Computed values

We ran DFT (PBE) on ordered Hf0.5Zr0.5O2 (space group P-4m2, no. 115) and found that its static relative permittivity is 137.7. Measurements on Hf0.5Zr0.5O2 (alloy, Pca21) find a static permittivity of 36 (10 nm film, 1 kHz, zero bias, oxygen-rich (10 s ozone dose), ferroelectric, small-signal capacitance). We ran DFT (PBEsol) on BeZnSe2 (beryllium zinc selenide) (space group P3m1, no. 156) and found that its static relative permittivity is 8.8. We ran DFT (PBE) on wurtzite ZnO (space group P63mc) (-2% uniaxial strain along [0001]) (remark: doubtful) and found that its static relative permittivity is 10.8. Measurements on unstrained ZnO (wurtzite, P63mc) find a static permittivity of 8.5 (298 K). We ran DFT (PBEsol) on TiSiO4 (space group Cmmm) (on the lattice of GeSiO4) (remark: doubtful) and found that its static relative permittivity is 39.2. As measured, Ti0.5Si0.5O2 (alloy) has a static permittivity of 23 (sol-gel film calcined at 600 C, 0.5 kHz to 13 MHz, approximate). We ran DFT (PBEsol) on CuScO2 (copper scandium oxide) (space group P63/mmc, no. 194) (at the lattice parameters of CuGaO2) and found that its static relative permittivity is 12.4. We ran DFT (PBEsol) on diamond (carbon) (strained +1.8% in shear between [110] and [001]) and found that its static relative permittivity is 5.8. In the lab, unstrained C (diamond, Fd-3m) shows a static permittivity of 5.87 (300 K, type I). We ran DFT (PBE) on Al2O3 (aluminium oxide) (space group Pnnm, no. 58) and found that its static relative permittivity is 6.9. As measured, Al2O3 (R-3c) has a static permittivity of 9.4 (96% alumina ceramic). When ordered Mg2Sn0.5Si0.5O4 (space group F-43m, no. 216) is calculated with DFT (PBEsol), the static relative permittivity is 9.8. When LiGaAsCl (space group I212121, no. 24) (at p = 1.5 GPa) is calculated with DFT (PBE) (remark: doubtful), the static relative permittivity is 14.7. We ran DFT (PBE) on rosiaite-type strontium metaantimonate and found that its static relative permittivity is 9.5. When Cd2Zn3S4Se (space group R3m) is calculated with DFT (PBEsol) (remark: doubtful), the static relative permittivity is 9.7. When rock-salt NaCl (space group Fm-3m) (-1.5% uniaxial strain along [111]) is calculated with PBE+D3, the static relative permittivity is 6.6. As measured, unstrained NaCl (halite, Fm-3m) has a static permittivity of 5.9 (100 Hz to 10 MHz). When wurtzite aluminum nitride (space group P63mc, no. 186) (+3.6% biaxial strain in (0001), no Poisson relaxation) is calculated with PBE+D4, the static relative permittivity is 9.4. In experiments on unstrained AlN (wurtzite, P63mc), the static permittivity is 8.5 (approximate). We ran DFT (PBE) on ordered Mg0.5Zn0.5O (space group Pmn21, no. 31) and found that its static relative permittivity is 7.8. We ran DFT (PBEsol) on Ba2ZrSnO6 (space group P4/mmm) (+2.4% biaxial strain in the (001) plane) and found that its static relative permittivity is 50.1. When LaAsO4 (lanthanum arsenate) (space group I41/amd, no. 141) (at p = 8 GPa) is calculated with DFT (LDA), the static relative permittivity is 9.9. When double perovskite Ba2LuNbO6 is calculated with DFT (PBE), the static relative permittivity is 62.8. When MgBe2N2 (magnesium beryllium nitride) (space group P-3m1, no. 164) is calculated with DFT (LDA), the static relative permittivity is 11.4. We ran DFT (PBE) on AgAlTe2 (space group I-42d) (+2.25% biaxial strain in the (001) plane, other dimensions held) (remark: doubtful) and found that its static relative permittivity is 11.5. We ran DFT (PBE) on Mg4SnN4 (magnesium tin nitride) (space group P-43m, no. 215) (remark: doubtful) and found that its static relative permittivity is 14.0. We ran PBE+D3(BJ) on ordered W0.5Mo0.5S2 (space group P-6m2, no. 187) ([1-100] axis strained uniaxially by +2%) and found that its static relative permittivity is 12.4. When ordered AlP0.5As0.25Sb0.25 (space group Pmm2, no. 25) ([100] axis strained uniaxially by +1%) is calculated with DFT (PBE) (remark: doubtful), the static relative permittivity is 11.8. When SiGe2N4 (space group I-42d, no. 122) (-1.5% biaxial strain in (001), no Poisson relaxation) is calculated with DFT (PBEsol), the static relative permittivity is 11.2. When 4H-silicon carbide is calculated with DFT (PBEsol), the static relative permittivity is 10.5. Experiment gives it a static permittivity of 9.7 (4H, 300 K). We ran DFT (LDA) on ordered Mg0.5Cd0.25Zn0.25O (space group P3m1, no. 156) (at p = 1.5 GPa) (remark: doubtful) and found that its static relative permittivity is 7.7. We ran DFT (PBE) on ordered In0.25Sc0.25Al0.5N (space group P3m1, no. 156) (at p = 6 GPa) and found that its static relative permittivity is 10.9. When α-rhombohedral boron ([1-100] axis strained uniaxially by +1.5%) is calculated with DFT (PBEsol), the static relative permittivity is 9.7. When unstrained B (β-rhombohedral, R-3m) is measured, the static permittivity is 11.55 (DC). When Mg2ZnO3 (magnesium zinc oxide) (space group Immm, no. 71) (under biaxial strain of -1% in the (010) plane) is calculated with DFT (PBE), the static relative permittivity is 14.6. We ran DFT (PBEsol) on NaBiZr2O6 (sodium bismuth zirconium oxide) (space group R3, no. 146) (under biaxial strain of +1% in the (10-10) plane) and found that its static relative permittivity is 34.6. When BaPbZr2O6 (barium lead zirconium oxide) (space group Pmm2, no. 25) (under biaxial strain of -1% in the (001) plane) is calculated with DFT (PBEsol), the static relative permittivity is 59.8. When ScCu2AlO4 (scandium copper aluminum oxide) (space group P-3m1, no. 164) (at the lattice parameters of ScCu2GaO4) is calculated with DFT (PBE), the static relative permittivity is 12.8. We ran DFT (PBEsol) on SnSi3C4 (space group P-43m) (-3.6% uniaxial strain along [111]) and found that its static relative permittivity is 11.6.